Calculated properties

Li2MnSnS4 [Pna21] by r2SCAN → elastic constant (C44) 15.6 GPa, elastic constant (C55) 14.2 GPa, elastic constant (C66) 16.9 GPa
CeNpN2Te [I4mm] by r2SCAN → electron mass (along c) 27 m_e
LiAcAgGe2 [I-4m2] by r2SCAN → electrons per atom (filled shells, Ge 4s) 1.4, band centre from the Fermi level (filled shells, Ge 4s) -8.44 eV, electrons per atom (filled shells, Ge 4p) 3.1, band centre from the Fermi level (filled shells, Ge 4p) -2.39 eV
Fr3GaO3 [C2/m] by r2SCAN+rVV10 → mean Bader charge (Fr) 0.81 e, mean Bader charge (Ga) 1.78 e, mean Bader charge (O) -1.40 e
SrCa2PdPt6B2 [R-3m] by r2SCAN → formation energy -0.85 eV per atom
HfIr3Ga2 [P4/mmm] by r2SCAN → unscreened plasma energy of free electrons 5.68 eV, least unscreened plasma energy over polarisations 5.57 eV, lowest plasmon 21.79 eV, sunlight absorbed by an opaque piece 47 %, daylight through a 10 nm film 23 %, width of hyperbolic range 0.00 eV
RbTlNpF6 [P-31c] by HSE06 → computed band gap 4.14 eV
K2MnBr4Cl2 [I4/mmm] by r2SCAN+U+rVV10 shifted to the HSE06 gap → computed onset above band gap 0.32 eV, onset of direct absorption at 10 per μm 1.91 eV, direct absorption at 589 nm 23 per μm, efficiency of an ideal solar cell 0.5 μm thick by direct absorption 23.6 %
CaMgNiF6 [P-31c] by r2SCAN+U → field gradient Vzz (Ca) -0.69 ×10²¹ V/m², field gradient's asymmetry (Ca) 0.00, quadrupole coupling size (Ca) 0.684 MHz, highest NQR line (Ca) 0.147 MHz, field gradient Vzz (Mg) 0.35 ×10²¹ V/m², field gradient's asymmetry (Mg) 0.00
Sr4Ir [I4_1/amd] by r2SCAN → electrons outside the atoms per formula unit 0.02
Sr6AgSi2 [Immm] by r2SCAN → magnetisation 0.010 T, spin polarisation at Fermi level 42 %
Ti5NbZn6 [Immm] by r2SCAN → plasma frequency 3.54 eV, rms Fermi velocity 3.75 ×10⁵ m/s, resistivity times mean free path 15.4 ×10⁻¹⁶ Ω m², lowest plasma frequency 2.49 eV, highest plasma frequency 4.71 eV, resistivity times mean free path along best axis 8.40 ×10⁻¹⁶ Ω m²
Cs3NpSn2Te6 [C2/m] by r2SCAN+rVV10 → net magnetic moment 0.00 μB per atom
V6FeIn [Pm-3] by r2SCAN → electrons per atom (filled shells, In 5p) 2.7, band centre from the Fermi level (filled shells, In 5p) -3.09 eV
CsNaCdS2 [I-4m2] by r2SCAN+rVV10 → energy above hull 2 meV/atom, cohesive energy 3.05 eV/atom, density 4.05 g/cm³
HoRh3B [Pm-3m] by r2SCAN → interband ε2 (0.5 eV) 18, interband ε2 (0.75 eV) 13, interband ε2 (1 eV) 12, interband ε2 (1.25 eV) 17, interband ε2 (1.5 eV) 15, interband ε2 (2 eV) 27
La4GaSiN [Cmcm] by r2SCAN → field gradient Vzz (N) 3.69 ×10²¹ V/m², field gradient's asymmetry (N) 0.03, quadrupole coupling size (N) 1.82 MHz, highest NQR line (N) 1.38 MHz
Ca3Au4In4 [Immm] by r2SCAN → electrons per atom (filled shells, Au 5d) 9.7, band centre from the Fermi level (filled shells, Au 5d) -4.96 eV, electrons per atom (filled shells, In 5s) 1.4, band centre from the Fermi level (filled shells, In 5s) -5.64 eV, electrons per atom (filled shells, In 5p) 2.5, band centre from the Fermi level (filled shells, In 5p) -2.97 eV
NaAuO [I4/mmm] by r2SCAN → mean Bader charge (Na) 0.87 e, mean Bader charge (Au) 0.23 e, mean Bader charge (O) -1.10 e
Eu2(CN2)F2 [P-3m1] by r2SCAN → electrons per atom (filled shells, N 2p) 3.9, band centre from the valence band top (filled shells, N 2p) -6.10 eV, electrons per atom (filled shells, F 2p) 5.5, band centre from the valence band top (filled shells, F 2p) -7.77 eV
Tl3CdBr6 [P2_1/c] by r2SCAN+rVV10 → formation energy -0.87 eV per atom
ordered AuSe0.5S0.5 [Cm] by r2SCAN+rVV10 → electron mass within layers 0.24 m_e, electron density of states mass 0.82 m_e, effective density of conduction states at 300 K 1.9e+19 per cm³, distance to the next conduction band 3.26 eV, hole mass 0.54 m_e, hole mass within layers 0.61 m_e
NiCu3Al2 [Cmmm] by r2SCAN → interband ε2 (0.5 eV) 45, interband ε2 (0.75 eV) 23, interband ε2 (1 eV) 9.6, interband ε2 (1.25 eV) 7.2, interband ε2 (1.5 eV) 7.0, interband ε2 (2 eV) 12
Na3CePu3S8 [R-3m] by r2SCAN+rVV10 → hole mass (in the ab plane) 8.0 m_e
Pd6AuSb [P-6m2] by r2SCAN → elastic constant (C11) 226 GPa, elastic constant (C12) 160 GPa, elastic constant (C13) 126 GPa, elastic constant (C33) 258 GPa, elastic constant (C44) 27.1 GPa
YCuZn [P-6m2] by r2SCAN → shear modulus 25.8 GPa, Young's modulus 69.9 GPa, Poisson ratio 0.36, density 6.28 g/cm³, hydrostatic bulk modulus 77.3 GPa, universal anisotropy index 0.16
Ba3MgIr2O9 [P63/mmc], 193Ir Mössbauer spectrum by r2SCAN → isomer shift against Ir metal (Ir) -0.04 mm/s
K3GdSb2O6 [P-3m1] by r2SCAN → electron mass (in the ab plane) 0.72 m_e, electron mass (along c) 1.1 m_e
In2Nb3F9 [C2/m] by r2SCAN → electron mass (at 5° from the normal to the ab plane) 14 m_e, electron mass (along b) 22 m_e
Zr2Ru5SiB2 [P4/mbm] by r2SCAN → electrons per atom (filled shells, Zr 4d) 2.8, band centre from the Fermi level (filled shells, Zr 4d) -2.80 eV, electrons per atom (filled shells, Ru 4d) 7.3, band centre from the Fermi level (filled shells, Ru 4d) -2.70 eV, electrons per atom (filled shells, Si 3p) 2.7, band centre from the Fermi level (filled shells, Si 3p) -3.96 eV
C16H14S2 [P-1] by r2SCAN with spin–orbit coupling → valence spin splitting 0.00 meV, valence spin splitting coefficient α 0.00 eV Å, conduction spin splitting 0.00 meV, conduction spin splitting coefficient α 0.00 eV Å
BaAl2Ge2 [I4/mmm] by r2SCAN → electrons per atom (filled shells, Ge 4p) 3.0, band centre from the Fermi level (filled shells, Ge 4p) -2.94 eV